Simulation summary

According to ensemble Monte Carlo (on r2SCAN's valleys corrected by HSE06), wurtzite CdS has a mean velocity of electrons over their first 50 nm at 100 kV/cm of 2.49 10⁷ cm/s and a drift velocity of electrons at 100 kV/cm of 1.54 10⁷ cm/s.